Relaxed structures from a DFT study of CH3N(CH3)CH2CHNCH2 adsorbed on Al-terminated NiAl(100)

They can include metastable forms and reference structures, such as a clean host or a free molecule. Learned potentials proposed many of the starting structures, and made any amorphous part.

A slab (Al48C5H11N2Ni36), relaxed in rev-vdW-DF2 with the first 48 atoms held:
102
Lattice="10.3862 0 0 -3.9947 9.5872 0 0 0 25" pbc="T T F"
Al 1.997 0.4 6
Al 5.992 1.198 6
Al -0.399 1.997 6
Al 3.595 2.796 6
Al 7.59 3.595 6
Al 1.198 4.394 6
Al 5.193 5.193 6
Al -1.198 5.992 6
Al 2.796 6.791 6
Al 6.791 7.59 6
Al 0.399 8.389 6
Al 4.394 9.188 6
Ni 0 0 7.44
Ni 3.995 0.799 7.44
Ni 7.989 1.598 7.44
Ni 1.598 2.397 7.44
Ni 5.593 3.196 7.44
Ni -0.799 3.995 7.44
Ni 3.196 4.794 7.44
Ni 7.19 5.593 7.44
Ni 0.799 6.392 7.44
Ni 4.794 7.19 7.44
Ni -1.598 7.989 7.44
Ni 2.397 8.788 7.44
Al 1.997 0.4 8.881
Al 5.992 1.198 8.881
Al -0.399 1.997 8.881
Al 3.595 2.796 8.881
Al 7.59 3.595 8.881
Al 1.198 4.394 8.881
Al 5.193 5.193 8.881
Al -1.198 5.992 8.881
Al 2.796 6.791 8.881
Al 6.791 7.59 8.881
Al 0.399 8.389 8.881
Al 4.394 9.188 8.881
Ni 0 0 10.321
Ni 3.995 0.799 10.321
Ni 7.989 1.598 10.321
Ni 1.598 2.397 10.321
Ni 5.593 3.196 10.321
Ni -0.799 3.995 10.321
Ni 3.196 4.794 10.321
Ni 7.19 5.593 10.321
Ni 0.799 6.392 10.321
Ni 4.794 7.19 10.321
Ni -1.598 7.989 10.321
Ni 2.397 8.788 10.321
Al 3.596 2.802 11.732
Al 4.401 9.159 11.746
Al 2.006 0.386 11.764
Al 5.996 1.204 11.756
Al -0.402 2.021 11.754
Al 7.607 3.614 11.794
Al 1.179 4.405 11.77
Al 5.229 5.195 11.789
Al -1.229 5.988 11.812
Al 2.782 6.803 11.753
Al 6.798 7.558 11.789
Al 0.384 8.384 11.765
Ni 0.013 0.016 13.129
Ni 3.193 4.805 13.138
Ni 4 0.831 13.154
Ni 7.999 1.538 13.157
Ni 1.584 2.419 13.227
Ni 5.595 3.215 13.242
Ni 4.754 7.13 13.248
Ni -0.747 4.021 13.342
Ni 0.776 6.4 13.261
Ni 2.419 8.808 13.251
Ni -1.633 7.95 13.356
Ni 7.186 5.575 13.479
Al 3.592 2.779 14.525
Al 0.398 8.471 14.544
Al 1.993 0.431 14.603
Al 5.995 1.205 14.625
Al -0.405 1.95 14.586
Al 7.605 3.483 14.59
Al 2.779 6.844 14.62
Al 6.707 7.657 14.604
Al 4.44 9.19 14.594
Al 1.283 4.406 14.709
Al 5.118 5.143 14.772
Al -1.143 5.969 14.76
N 2.88 6.002 16.304
C 1.688 5.214 16.606
C 4.183 5.427 16.611
H 0.829 7.18 16.812
N -0.808 5.866 16.882
H -0.538 3.762 17.027
H 4.086 4.515 17.225
C 0.633 6.163 17.194
H 4.791 6.15 17.187
H -1.393 7.892 17.164
H 8.172 4.323 17.285
H 1.933 4.423 17.337
H -2.703 6.691 17.367
C -1.154 4.55 17.477
C -1.64 6.897 17.56
H 0.723 6.216 18.297
H -0.979 4.584 18.566
H -1.454 6.874 18.647

A slab (Al48C5H11N2Ni36), relaxed in rev-vdW-DF2 with the first 48 atoms held:
102
Lattice="10.3862 0 0 -3.9947 9.5872 0 0 0 25" pbc="T T F"
Al 1.997 0.4 6
Al 5.992 1.198 6
Al -0.399 1.997 6
Al 3.595 2.796 6
Al 7.59 3.595 6
Al 1.198 4.394 6
Al 5.193 5.193 6
Al -1.198 5.992 6
Al 2.796 6.791 6
Al 6.791 7.59 6
Al 0.399 8.389 6
Al 4.394 9.188 6
Ni 0 0 7.44
Ni 3.995 0.799 7.44
Ni 7.989 1.598 7.44
Ni 1.598 2.397 7.44
Ni 5.593 3.196 7.44
Ni -0.799 3.995 7.44
Ni 3.196 4.794 7.44
Ni 7.19 5.593 7.44
Ni 0.799 6.392 7.44
Ni 4.794 7.19 7.44
Ni -1.598 7.989 7.44
Ni 2.397 8.788 7.44
Al 1.997 0.4 8.881
Al 5.992 1.198 8.881
Al -0.399 1.997 8.881
Al 3.595 2.796 8.881
Al 7.59 3.595 8.881
Al 1.198 4.394 8.881
Al 5.193 5.193 8.881
Al -1.198 5.992 8.881
Al 2.796 6.791 8.881
Al 6.791 7.59 8.881
Al 0.399 8.389 8.881
Al 4.394 9.188 8.881
Ni 0 0 10.321
Ni 3.995 0.799 10.321
Ni 7.989 1.598 10.321
Ni 1.598 2.397 10.321
Ni 5.593 3.196 10.321
Ni -0.799 3.995 10.321
Ni 3.196 4.794 10.321
Ni 7.19 5.593 10.321
Ni 0.799 6.392 10.321
Ni 4.794 7.19 10.321
Ni -1.598 7.989 10.321
Ni 2.397 8.788 10.321
Al 5.968 1.197 11.748
Al 2.797 6.774 11.732
Al 6.788 7.602 11.744
Al 1.982 0.446 11.812
Al -0.367 2.015 11.809
Al 3.576 2.777 11.807
Al 7.618 3.601 11.752
Al 1.208 4.347 11.801
Al 5.186 5.183 11.765
Al -1.215 5.994 11.756
Al 0.389 8.402 11.753
Al 4.422 9.191 11.761
Ni 7.973 1.589 13.128
Ni 0.791 6.371 13.122
Ni 5.643 3.194 13.164
Ni 4.766 7.177 13.168
Ni -1.606 8.026 13.224
Ni 2.404 8.793 13.178
Ni 3.98 0.764 13.317
Ni -0.763 4.07 13.293
Ni 3.17 4.755 13.273
Ni 7.191 5.547 13.264
Ni 0.02 0.059 13.36
Ni 1.596 2.424 13.538
Al 2.811 6.796 14.518
Al 6.729 7.557 14.466
Al 6.024 1.21 14.591
Al 3.704 2.8 14.649
Al 7.604 3.554 14.607
Al 5.186 5.174 14.618
Al -1.248 6.072 14.642
Al 0.469 8.333 14.592
Al 4.349 9.195 14.609
Al -0.507 2.033 14.654
Al 2.043 0.312 14.771
Al 1.182 4.527 14.836
N -0.486 6.386 16.358
C 0.135 7.708 16.502
C 0.392 5.262 16.675
H -2.793 7.551 16.935
N -1.817 9.44 16.903
H 1.124 7.582 16.987
H 6.489 8.986 17.003
H -0.205 4.413 17.052
H 2.843 1.826 17.347
C -2.939 8.565 17.338
H 4.212 0.009 17.435
H 1.071 1.596 17.409
H 1.142 5.527 17.439
C -0.524 8.783 17.365
C 2.041 1.137 17.648
H -0.73 8.421 18.394
H -2.94 8.487 18.44
H 2.102 0.95 18.734
